DFT results

| crystal | system | method | remark | (0/-1) charge transition level above the VBM of In₀.₅Ga₀.₅As [eV] |
|---|---|---|---|---|
| Ga vacancy near the interface between Al₂O₃ and As-terminated In₀.₅Ga₀.₅As(001) | d = 8.4 Å from interface 2 into In₀.₅Ga₀.₅As, bottom As-terminated (001) face of In₀.₅Ga₀.₅As facing Al₂O₃, 4-fold As coordination | r2SCAN meta-GGA | one site in one model; one charge is only metastable; the defect moves or rebonds away from this site; the same calculation in HSE06 missed its lab check | 0.21 |